DFT results

monoclinic HfSi8TiV2 (Cm, No. 8), under biaxial strain of +1% in the (001) plane by LDA -> electronic density of states near the Fermi level (within about 0.4 eV) 0.491 states/eV per atom